DFT results

Q: What does r2SCAN meta-GGA give for Hf₄AlSi (space group No. 97)?
A: The closest Al–Si contact distance is 2.61 Å and the closest Hf–Al contact distance is 2.84 Å.

Q: What does r2SCAN meta-GGA give for Ta₃Mo₄Cr (space group No. 123)?
A: The closest Mo–Cr contact distance is 2.67 Å and the closest Ta–Mo contact distance is 2.75 Å.

Task: estimate the r2SCAN meta-GGA result for KNa₄GaO₄ (space group No. 61).
Answer: closest Ga–O contact distance 1.86 Å, closest Na–O contact distance 2.27 Å and closest K–O contact distance 2.63 Å

Q: What does r2SCAN+rVV10 give for cesium hexabromoselenate(IV) (space group No. 225)?
A: The closest Se–Br contact distance is 2.59 Å and the closest Cs–Br contact distance is 3.78 Å.

Task: estimate the r2SCAN meta-GGA result for W₂Rh₃B₅ (space group No. 44).
Answer: shortest B–B bond length 1.77 Å, closest Rh–B contact distance 2.14 Å and closest W–B contact distance 2.20 Å

Task: estimate the r2SCAN+rVV10 result for C₁₄H₁₄CuN₂O₆ (space group No. 2).
Answer: closest H–O contact distance 0.98 Å, closest H–C contact distance 1.08 Å, closest C–O contact distance 1.24 Å, closest N–C contact distance 1.34 Å, shortest C–C bond length 1.39 Å and closest N–Cu contact distance 1.98 Å

Task: estimate the r2SCAN meta-GGA result for Mg₇Ga₃ (space group No. 12).
Answer: closest Mg–Ga contact distance 2.79 Å

Task: estimate the r2SCAN+rVV10 result for LiCuHg₂Br₆ (space group No. 1).
Answer: closest Cu–Br contact distance 2.41 Å, closest Hg–Br contact distance 2.64 Å and closest Li–Br contact distance 2.67 Å

Q: What does r2SCAN+rVV10 give for C16H20MnN8O6 (space group P-1)?
A: The closest Mn–O contact distance is 2.10 Å.

Task: estimate the r2SCAN+rVV10 result for LiPb₂BiSe₄ (space group No. 10).
Answer: closest Li–Se contact distance 2.81 Å, closest Bi–Se contact distance 2.91 Å and closest Pb–Se contact distance 3.00 Å

Task: estimate the r2SCAN meta-GGA result for Hf₃Ru₂Cu (space group No. 123).
Answer: closest Hf–Ru contact distance 2.79 Å and closest Hf–Cu contact distance 2.80 Å

Task: estimate the r2SCAN meta-GGA result for Y₂Ir₇B₃ (space group No. 191).
Answer: closest Ir–B contact distance 2.14 Å, shortest Ir–Ir bond length 2.68 Å and closest Y–Ir contact distance 3.04 Å

Task: estimate the r2SCAN meta-GGA result for Ca₇Ag₃N₂ (space group No. 65).
Answer: closest Ca–N contact distance 2.33 Å, shortest Ag–Ag bond length 3.05 Å and closest Ca–Ag contact distance 3.25 Å

Q: What does r2SCAN meta-GGA give for CuNiPtS₄ (space group No. 74)?
A: The closest Cu–S contact distance is 2.27 Å, the closest Ni–S contact distance is 2.31 Å and the closest Pt–S contact distance is 2.38 Å.

Q: What does r2SCAN meta-GGA give for LaPd3Pt2 (space group P6/mmm)?
A: The closest Pd–Pt contact distance is 2.70 Å and the closest La–Pt contact distance is 3.12 Å.

Task: estimate the r2SCAN+rVV10 result for Rb₂CaPbSb₂ (space group No. 72).
Answer: closest Ca–Sb contact distance 3.15 Å, closest Pb–Sb contact distance 3.24 Å and closest Rb–Sb contact distance 3.73 Å

Task: estimate the r2SCAN meta-GGA result for SrRh₂P₄ (space group No. 139).
Answer: shortest P–P bond length 2.22 Å, closest Rh–P contact distance 2.30 Å and closest Sr–P contact distance 3.20 Å

Task: estimate the r2SCAN meta-GGA result for ordered Sr₀.₇₅Ca₀.₂₅Au (space group No. 229).
Answer: closest Ca–Au contact distance 3.26 Å and closest Sr–Au contact distance 3.26 Å

Q: What does r2SCAN+rVV10 give for Sc(NH3)Br3 (space group P-1)?
A: The closest N–H contact distance is 1.02 Å, the closest Sc–N contact distance is 2.24 Å, the closest H–Br contact distance is 2.47 Å and the closest Sc–Br contact distance is 2.55 Å.

Task: estimate the r2SCAN+rVV10 result for platinic bromide (space group No. 13).
Answer: closest Pt–Br contact distance 2.45 Å

Q: What does r2SCAN meta-GGA give for W₂MnB₂ (space group No. 71)?
A: The shortest B–B bond length is 1.83 Å, the closest Mn–B contact distance is 2.13 Å and the closest W–B contact distance is 2.33 Å.

Q: What does r2SCAN meta-GGA give for TaWMo (space group No. 42)?
A: The closest W–Mo contact distance is 2.70 Å and the closest Ta–Mo contact distance is 2.78 Å.

Q: What does r2SCAN+rVV10 give for Mn₃Pd₂Te₈ (space group No. 12)?
A: The closest Mn–Te contact distance is 2.71 Å and the closest Pd–Te contact distance is 2.71 Å.

Q: What does r2SCAN meta-GGA give for dinickel boride (space group No. 225)?
A: The closest Ni–B contact distance is 2.09 Å.

Task: estimate the r2SCAN+rVV10 result for Fr₃RbS₂ (space group No. 115).
Answer: closest Fr–S contact distance 3.48 Å and closest Rb–S contact distance 3.48 Å

Task: estimate the r2SCAN+rVV10 result for AuSb₄Te₇ (space group No. 164).
Answer: closest Au–Te contact distance 2.90 Å and closest Sb–Te contact distance 3.00 Å

Q: What does r2SCAN+rVV10 give for SrCaAgTe₃ (space group No. 63)?
A: The closest Ag–Te contact distance is 2.78 Å, the closest Ca–Te contact distance is 3.13 Å and the closest Sr–Te contact distance is 3.35 Å.

Task: estimate the r2SCAN meta-GGA result for OsAsSe (space group No. 14).
Answer: closest Os–Se contact distance 2.44 Å and closest Os–As contact distance 2.49 Å

Task: estimate the r2SCAN+U result for V5W(PO4)6 (space group P1).
Answer: closest P–O contact distance 1.49 Å, closest W–O contact distance 1.92 Å and closest V–O contact distance 1.93 Å

Q: What does r2SCAN meta-GGA give for Ce5Y3N8 (space group R-3m)?
A: The closest Y–N contact distance is 2.48 Å and the closest Ce–N contact distance is 2.50 Å.

Task: estimate the r2SCAN meta-GGA result for Ce₂Fe₁₂P₇ (space group No. 174).
Answer: closest Fe–P contact distance 2.16 Å and closest Ce–P contact distance 2.88 Å

Q: What does r2SCAN meta-GGA give for Ca₂Au₃Ga₂ (space group No. 12)?
A: The closest Au–Ga contact distance is 2.63 Å and the closest Ca–Au contact distance is 3.09 Å.